DFT results

Crystal  Symmetry  Case  Theory  Remark  Result
Ga₃Al₃N₅P  #156  cadmium-for-gallium substitution (site 2 of 3), 1 in 9  GGA-PBE  -  density of states within about 0.4 eV of the Fermi level 0.034 states/eV per atom
MgW  Cmmm  under -1.5% of biaxial strain in the (001) plane  GGA-PBEsol  -  density of states within about 0.4 eV of the Fermi level 0.579 states/eV per atom
Mg2SnSiN4  I-4  (100) surface, 4.7 Å film  GGA-PBE  -  electron affinity 3.65 eV
ordered Sn₀.₂₅Si₀.₂₅Ge₀.₅  #160  -  WC  doubtful: it includes the strain energy of another functional's geometry  formation energy 0.08 eV/atom
BeGePAs  #160  -  PET-OMat-S (machine-learned potential)  -  shear modulus (Hill average) 47.90 GPa; Young's modulus (Hill average) 117.6 GPa; elastic constant C11 138.7 GPa; elastic constant C12 44.90 GPa; elastic constant C13 31.72 GPa; elastic constant C33 152.8 GPa
BiSbSeTe₂  #160  free-standing 2D crystal, 3 layers  DFT-LDA  -  cleavage energy 0.30 J/m2
CoNiSi₂  #26  (010) facet, 17.3 Å film  DFT-LDA  -  work function 4.14 eV
Mg3Zn5O8  Cm  neutral Mg-on-Zn antisite (site 2 of 4), 32-atom cell, from the pure elements  r2SCAN+D3(BJ)-ATM  doubtful: it includes the strain energy of another functional's geometry  formation energy -2.51 eV